{"compound": "rock-salt KF", "system": "(001) facet, film thickness 21.3 Å", "method": "PBE+D4", "IP [eV]": 6.0, "measured": "KF (Fm-3m): ionisation energy = 10.44 eV (photoelectric threshold)"}
{"compound": "orthorhombic Zr3CN2", "space_group": "Immm, No. 71", "method": "DFT-PBEsol", "remark": "doubtful: it includes the strain energy of another functional's geometry", "ΔE_f [eV atom⁻¹]": -1.7}
{"compound": "SiGe", "space_group": "P3m1", "method": "HSE06@PBE", "calculated minimum direct band gap [eV]": 1.336}
{"compound": "Sc3Al2N5", "space_group": "C2/m", "system": "(100) surface, 8.8 Å film", "method": "DFT-PBEsol", "specific surface energy [J m⁻²]": 3.5}
{"compound": "Ge2N2O", "space_group": "Cmc21", "system": "(110) surface, 4.9 Å film", "method": "HSE06@PBE", "electron affinity χ [eV]": 4.3}
{"compound": "monoclinic ordered Sn0.5Ge0.5Se0.25Te0.75", "space_group": "Cm, No. 8", "system": "(010) facet, film thickness 4.3 Å", "method": "HSE06@PBE", "IP [eV]": 4.9}
{"compound": "monoclinic ordered PbZr0.6Ti0.4O3", "space_group": "Cm, No. 8", "system": "Al_Pb (site 3 of 5), substituted fraction x = 1/5", "method": "PW91", "net spin magnetisation per cell [μ_B]": 1, "highest spin magnetic moment among all atomic sites [μ_B]": 0.620}
{"compound": "trigonal ordered WS1.5Te0.5", "space_group": "P3m1, No. 156", "system": "neutral Cu_i, 24-atom simulation cell", "method": "DFT-PBE", "remark": "doubtful", "net spin magnetisation per cell [μ_B]": 0.000, "highest spin magnetic moment among all atomic sites [μ_B]": 0.000}
{"compound": "Ga13Ge2", "space_group": "R-3m", "system": "N substituting for Ga (next to 2 Ge), 1 in 26", "method": "DFT-PBE", "remark": "doubtful", "energy of substitution [eV]": 1.4}
{"compound": "orthorhombic CrO3", "space_group": "Ama2, No. 40", "system": "N_O (site 2 of 3), doped with 4.17% nitrogen", "method": "r2SCAN+rVV10", "a [Å]": 5.703, "b-axis lattice constant [Å]": 8.268, "unit-cell edge length c [Å]": 4.646, "average nearest-neighbor distance at the doped site [Å]": 1.613, "relative change in volume per atom [%]": -0.291}
{"compound": "Co2B", "space_group": "I4/mcm", "system": "(101) surface, 4.8 Å film", "method": "DFT (LDA)", "density of states within about 0.2 eV of the Fermi energy [states/eV per atom]": 1.274, "degree of spin polarisation around E_F [%]": -69.46, "highest spin magnetic moment among all atomic sites [μ_B]": 1.075}
{"compound": "antifluorite SnMg2", "method": "DFT-PBE", "remark": "doubtful", "density of states within about 0.2 eV of the Fermi energy [states/eV per atom]": 0.080}
{"compound": "tetragonal MoWN", "space_group": "I41md, No. 109", "system": "(110) facet, film thickness 6.0 Å", "method": "DFT-PBE", "work function Φ [eV]": 4.2}
{"compound": "trigonal GeMg2Se3", "space_group": "P-3m1, No. 164", "system": "(11-20) facet, film thickness 5.9 Å", "method": "PET-OMAD-S (machine-learned potential)", "specific surface energy [J m⁻²]": 0.8}
{"compound": "cubic NiW3", "space_group": "Pm-3m, No. 221", "system": "(111) facet, film thickness 8.9 Å", "method": "EAM (force field)", "specific surface energy [J m⁻²]": 2.1}
{"compound": "body-centered cubic Au", "system": "(110) facet, film thickness 7.0 Å", "method": "PW91", "density of states within about 0.2 eV of the Fermi energy [states/eV per atom]": 0.311}